First-principles data

MoSi$_{2}$(110) surface step MoOCl$_{3}$(a) → MoOCl$_{2}$(a) + Cl(a) (tetragonal phase, Mo/Si-terminated) by harmonic transition-state theory on rev-vdW-DF2 (remark: this method missed its lab check on barriers) -> log10(k$_{1}$/s⁻¹), forward step, T = 200 °C 9.0, log10(k$_{1}$/s⁻¹), forward step, T = 300 °C 9.7, log10(k$_{1}$/s⁻¹), forward step, T = 400 °C 10.2, 300 °C reverse rate constant per site at unit coverages, log10(k/s⁻¹) 10.6, common logarithm of the reaction probability per molecule striking the surface from the gas at 300 °C 0.0